Computed values

Crystal	Space group	System	Method	Remark	Result
hexagonal GaN	P6_3mc	1/3[1-100](0001) slip, in the glide set, with 10×10²⁰ free electrons per cm³	HSE06 on r2SCAN geometries	not checked against measurements	unstable stacking energy, atoms relaxed only perpendicular to the fault plane 1905 mJ/m²; γ-surface energy at the full slip vector, atoms relaxed only perpendicular to the slip plane 52.3 mJ/m²
cubic NiSi2	Fm-3m	1/2[1-10](111) slip, between atomic planes 1.56 Å apart, under 3% tensile strain along the plane's normal, counting the work against that constant stress	RPBE on r2SCAN geometries	not checked against measurements; the true top may lie between two points	γ_usf, relaxed parallel as well as perpendicular to the slip plane 376 mJ/m²
hexagonal SiC	P6_3mc	1/3[1-100](0001) slip, 6H polytype, in the glide set, under 2% compressive biaxial strain in the plane	r2SCAN	not checked against measurements	unstable stacking energy, atoms relaxed only perpendicular to the fault plane 3434 mJ/m²; fractional slip displacement at the energy maximum, relaxed only along the plane normal 0.5; ideal shear strength (atoms relaxed only normal to the slip plane) 63.01 GPa; γ-surface energy at the full slip vector, atoms relaxed only perpendicular to the slip plane 2.5 mJ/m²
hexagonal Ti	P6_3/mmc	1/3[-12-10](10-11) slip	RPBE on r2SCAN geometries	not checked against measurements	unstable stacking energy, atoms relaxed only perpendicular to the fault plane 772 mJ/m²
Y	P63/mmc	slip by 1/3[-1-123] on (11-22)	PBEsol on r2SCAN geometries	not checked against measurements	γ_usf, relaxed parallel as well as perpendicular to the slip plane 547 mJ/m²
Ag	Fm-3m	slip by 1/2[110] on (001)	RPBE on r2SCAN geometries	not checked against measurements	unstable stacking energy, atoms relaxed only perpendicular to the fault plane 359 mJ/m²
tetragonal MoSi2	I4/mmm	1/2[1-11](110) slip, between atomic planes 2.33 Å apart, under 3% tensile strain along the plane's normal, counting the work against that constant stress	r2SCAN	not checked against measurements	γ_usf, relaxed parallel as well as perpendicular to the slip plane 1996 mJ/m²; u_max/u_slip on the γ-line, relaxed both normal to the plane and sideways 0.27
tetragonal WSi2	I4/mmm	[100](011) slip, between atomic planes 0.96 Å apart, under 3% compressive strain along the plane's normal, counting the work against that constant stress	LDA on r2SCAN geometries	not checked against measurements	unstable stacking energy, atoms relaxed only perpendicular to the fault plane 2696 mJ/m²
tetragonal Sn	I4_1/amd	1/2[1-11](110) slip	PBEsol on r2SCAN geometries	not checked against measurements	unstable stacking energy, atoms relaxed only perpendicular to the fault plane 561 mJ/m²
orthorhombic PtSi	Pnma	[010](101) slip, between atomic planes 1.53 Å apart, axes b < a < c	LDA on r2SCAN geometries	not checked against measurements	unstable stacking energy, atoms relaxed only perpendicular to the fault plane 822 mJ/m²
orthorhombic NiSi	Pnma	[001](010) slip, between atomic planes 1.67 Å apart, axes b < a < c	LDA on r2SCAN geometries	not checked against measurements	unstable stacking energy, atoms relaxed only perpendicular to the fault plane 2017 mJ/m²
cubic ZnTe	F-43m	1/2[1-10](111) slip, in the shuffle set, with 2×10²⁰ free holes per cm³	HSE06 on r2SCAN geometries	not checked against measurements	γ_usf, relaxed parallel as well as perpendicular to the slip plane 664 mJ/m²
cubic C	Fd-3m	1/6[11-2](111) slip, in the glide set, with 10×10²⁰ free electrons per cm³	LDA on r2SCAN geometries	not checked against measurements	unstable stacking energy, atoms relaxed only perpendicular to the fault plane 5126 mJ/m²; γ-surface energy at the full slip vector, atoms relaxed only perpendicular to the slip plane 315 mJ/m²
cubic Ta	Im-3m	[001](110) slip	r2SCAN	not checked against measurements	unstable stacking energy, atoms relaxed only perpendicular to the fault plane 1717 mJ/m²; fractional slip displacement at the energy maximum, relaxed only along the plane normal 0.5; ideal shear strength (atoms relaxed only normal to the slip plane) 16.20 GPa
cubic NiGa	Pm-3m	[001](110) slip	PBEsol on r2SCAN geometries	not checked against measurements	γ_usf, relaxed parallel as well as perpendicular to the slip plane 368 mJ/m²
hexagonal BeO	P6_3mc	1/3[1-100](0001) slip, in the glide set, under 3% tensile strain along the plane's normal, counting the work against that constant stress	r2SCAN	not checked against measurements	unstable stacking energy, atoms relaxed only perpendicular to the fault plane 1608 mJ/m²; fractional slip displacement at the energy maximum, relaxed only along the plane normal 0.5; ideal shear strength (atoms relaxed only normal to the slip plane) 32.83 GPa; γ-surface energy at the full slip vector, atoms relaxed only perpendicular to the slip plane 62.9 mJ/m²